Calculated properties

1. Sr4Mg3Ag, (110) slab, thickness ≈ 11 Å, indices referred to the ordered cell, Ca substituted for the outermost Sr: HSE06 work function 2.8 eV
2. tetragonal CrIr(101) in P4/mmm, 6.4 Å slab: WC (remark: doubtful) work function 5.2 eV
3. tetragonal MgNiSi(100) in P4/nmm, 7.7 Å slab: MVS work function 4.4 eV
4. Ir3Cu2 in R-3m, (0001) surface, 10.7 Å film: HSE06 work function 6.0 eV
5. monoclinic Au2Ag3Zn6(100) in C2/m, 12.5 Å slab: r2SCAN (remark: doubtful) work function 4.4 eV
6. cubic MgTi4O8(001) in F-43m, 4.2 Å slab: BEEF-vdW work function 3.6 eV
7. rhombohedral Pd4Ag(10-11) in R-3m, 7.1 Å slab: BEEF-vdW work function 5.1 eV
8. tetragonal HfPt7(100) in I4/mmm, 5.9 Å slab: PBEsol work function 5.3 eV